Simulation summary

crystal, system, method, remark, result
adsorbate-free Si(100) with buckled Si-Si dimers in a p(2×2) arrangement, "surface Si atom (bonded to 3 Si, and to Si of the adsorbate; 0.3 Å below the adsorbate-free surface's top heavy atom) beside reacted SiH3(NMe2) (split into SiH3 (on Si) and C2H6N (on Si)), adsorbate coverage of 0.85 per nm²", r2SCAN ΔSCF on r2SCAN+rVV10 geometries, "its lab check passed, but had no case like this; other products may be lower", "binding energy Eb of the silicon 2p3/2 level with respect to the vacuum level of the surface without adsorbates (calibrated to one measured line) 104.14 eV; binding energy offset of the silicon 2p3/2 photoemission peak from the substrate's own peak -0.11 eV; Si 2p3/2 CLS in the initial-state approximation, relative to the substrate peak -0.25 eV; Si 2p3/2 XPS shift due to final-state effects, measured from the substrate's own peak 0.14 eV"
"CoSi2(111) (bare, Si-Co-Si termination)", "surface Si atom (bonded to 3 Co and 3 Si, and to O of the adsorbate; 0.1 Å below the adsorbate-free surface's top heavy atom) beside intact adsorbed EtOH, adsorbate coverage of 0.91 per nm²", r2SCAN ΔSCF on r2SCAN+rVV10 geometries, "its lab check passed, but had no case like this", "Fermi-referenced Si 2p3/2 XPS binding energy calibrated to a single measured peak 99.66 eV; binding energy offset of the silicon 2p3/2 photoemission peak from the substrate's own peak 0.27 eV; Si 2p3/2 CLS in the initial-state approximation, relative to the substrate peak 0.31 eV; Si 2p3/2 XPS shift due to final-state effects, measured from the substrate's own peak -0.04 eV"
bare (0001) β-Si3N4, "Si atom (bonded to 3 C and Cl) of intact adsorbed SiMe3Cl, adsorbate coverage of 0.67 per nm²", HSE06 ΔSCF on r2SCAN+rVV10 geometries, "its lab check passed, but had no case like this; the surface is metastable, as it has a lower form; at best metastable, as a reacted form is lower", binding energy Eb of the silicon 2p3/2 level with respect to the vacuum level of the surface without adsorbates (calibrated to one measured line) 107.59 eV; binding energy offset of the silicon 2p3/2 photoemission peak from the substrate's own peak 0.78 eV
bare GaAs(110), "Si atom (in Cl3Si; bonded to 3 Cl, and to As of the surface) of reacted SiCl4 (split into Cl3Si (on As) and Cl (on Ga)), coverage 0.74 per nm²", r2SCAN ΔSCF on r2SCAN+rVV10 geometries, "its lab check passed, but had no case like this; other products may be lower", binding energy Eb of the silicon 2p3/2 level with respect to the vacuum level of the surface without adsorbates (calibrated to one measured line) 107.82 eV
α-cristobalite SiO2(101) with 4.9 single silanols per nm², "Si atom (in C4H12NSi; bonded to 2 H and N, and to O of the surface) of the adsorbed product of the step O-H* + SiH2(NHtBu)2 → O-SiH2(NHtBu)* + tBuNH2, coverage 0.61 per nm²", HSE06 ΔSCF on r2SCAN+rVV10 geometries, "its lab check passed, but had no case like this; the product may have lower forms", binding energy Eb of the silicon 2p3/2 level with respect to the vacuum level of the surface without adsorbates (calibrated to one measured line) 107.43 eV; binding energy offset of the silicon 2p3/2 photoemission peak from the substrate's own peak -1.26 eV
bare Pnma-NiSi(010) (shortest cell edge along b), "surface Si atom (bonded to 4 Ni and Si, and to C of the adsorbate; 0.1 Å above the adsorbate-free surface's top heavy atom; one of 2 alike) beside intact adsorbed pyridine, adsorbate coverage of 0.89 per nm²", r2SCAN ΔSCF on r2SCAN+rVV10 geometries, "its lab check passed, but had no case like this; the thin slab distorts; the surface is metastable, as it has a lower form", "Fermi-referenced Si 2p3/2 XPS binding energy calibrated to a single measured peak 99.41 eV; binding energy offset of the silicon 2p3/2 photoemission peak from the substrate's own peak -0.16 eV; Si 2p3/2 CLS in the initial-state approximation, relative to the substrate peak -0.18 eV; Si 2p3/2 XPS shift due to final-state effects, measured from the substrate's own peak 0.02 eV"
"La2O3(0001) (hexagonal, hydroxylated, 10.0 OH/nm²)", "Si atom (in C3H9Si; bonded to 3 C, and to O of the surface) of the adsorbed product of the step O-H* + SiMe3(NMe2) → O-SiMe3* + HNMe2, adsorbate coverage of 0.83 per nm²", PBEsol ΔSCF on r2SCAN+rVV10 geometries, "its lab check passed, but had no case like this; one of several forms of this termination; the surface is metastable, as it has a lower form; the product may have lower forms; a little less sure, as it converged slowly", binding energy Eb of the silicon 2p3/2 level with respect to the vacuum level of the surface without adsorbates (calibrated to one measured line) 104.43 eV
gaseous bis(tert-butylamino)silane (SiH2(NHtBu)2), "Si atom (bonded to 2 H and 2 N), molecule in vacuo", RPBE ΔSCF on r2SCAN+rVV10 geometries, -, "EB(Si 2p3/2) (E_vac = 0, calibrated to one experimental line) 106.17 eV; Si 2p3/2 BE shift from Si with 4 bonded H neighbors in SiH4 vapor -0.93 eV"
gaseous tris(dimethylamino)(methyl)silane (SiMe(NMe2)3), "Si atom (bonded to 3 N and C), isolated molecule", HSE06 ΔSCF on r2SCAN+rVV10 geometries, -, "EB(Si 2p3/2) (E_vac = 0, calibrated to one experimental line) 106.08 eV; Si 2p3/2 BE shift from Si with 4 bonded H neighbors in SiH4 vapor -1.02 eV"
bare (10-10) face of AlN, "Si atom (bonded to H and 3 N) of intact adsorbed SiH(NMe2)3, adsorbate coverage of 1.08 per nm²", r2SCAN ΔSCF on r2SCAN+rVV10 geometries, "its lab check passed, but had no case like this; at best metastable, as a reacted form is lower", binding energy Eb of the silicon 2p3/2 level with respect to the vacuum level of the surface without adsorbates (calibrated to one measured line) 107.60 eV
bare C54-TiSi2(001), "surface Si atom (bonded to 4 Ti, and to Si of the adsorbate; 0.1 Å above the adsorbate-free surface's top heavy atom) beside reacted SiHMe3 (split into C3H9Si (on Si and Ti) and H (on Si and Ti)), coverage 0.64 per nm²", RPBE ΔSCF on r2SCAN+rVV10 geometries, "its lab check passed, but had no case like this; the thin slab distorts; the surface is metastable, as it has a lower form; other products may be lower", Fermi-referenced Si 2p3/2 XPS binding energy calibrated to a single measured peak 99.25 eV; binding energy offset of the silicon 2p3/2 photoemission peak from the substrate's own peak 0.18 eV
clean Si0.5Ge0.5(100)-p(2×2) with buckled dimers, "Si atom (in C3H9Si; bonded to 3 C, and to Ge of the surface) of reacted SiMe3Cl (split into C3H9Si (on Ge) and Cl (on Si)), adsorbate coverage of 0.82 per nm²", r2SCAN ΔSCF on r2SCAN+rVV10 geometries, "its lab check passed, but had no case like this; one random arrangement of the alloy; other products may be lower", "binding energy Eb of the silicon 2p3/2 level with respect to the vacuum level of the surface without adsorbates (calibrated to one measured line) 104.78 eV; binding energy offset of the silicon 2p3/2 photoemission peak from the substrate's own peak 0.57 eV; Si 2p3/2 CLS in the initial-state approximation, relative to the substrate peak -0.50 eV; Si 2p3/2 XPS shift due to final-state effects, measured from the substrate's own peak 1.07 eV"
(111)-oriented bixbyite In2O3 with a bare surface, "Si atom (in C3H9Si; bonded to 3 C, and to O of the surface) of reacted SiMe3Cl (split into C3H9Si (on O) and Cl (on In)), adsorbate coverage of 0.56 per nm²", PBEsol ΔSCF on r2SCAN+rVV10 geometries, "its lab check passed, but had no case like this; other products may be lower", binding energy Eb of the silicon 2p3/2 level with respect to the vacuum level of the surface without adsorbates (calibrated to one measured line) 105.47 eV
O(2×2)/Ru(0001) surface with hcp-site O at 1/4 ML coverage, "Si atom (bonded to N and 3 C) of intact adsorbed trimethyl(pyrrolidino)silane, adsorbate coverage of 0.99 per nm²", r2SCAN ΔSCF on r2SCAN+rVV10 geometries, "its lab check passed, but had no case like this; the hole is probably overscreened in this small cell", Fermi-referenced Si 2p3/2 XPS binding energy calibrated to a single measured peak 100.52 eV
bare (110) face of RuAl, "Si atom (in C2H6Si; bonded to 2 C, and to 2 Ru of the surface) of reacted SiHMe3 (split into C2H6Si (on Ru), H (on Ru) and CH3 (on Ru)), adsorbate coverage of 1.00 per nm²", r2SCAN ΔSCF on r2SCAN+rVV10 geometries, "its lab check passed, but had no case like this; other products may be lower", Fermi-referenced Si 2p3/2 XPS binding energy calibrated to a single measured peak 99.35 eV
Mo(110)-(2×1) with 0.5 ML of O in threefold hollow sites, "Si atom (in C3H9Si; bonded to 3 C, and to O of the surface) of reacted SiHMe3 (split into C3H9Si (on O) and H (on Mo)), adsorbate coverage of 0.89 per nm²", RPBE ΔSCF on r2SCAN+rVV10 geometries, "its lab check passed, but had no case like this; other products may be lower", Fermi-referenced Si 2p3/2 XPS binding energy calibrated to a single measured peak 100.94 eV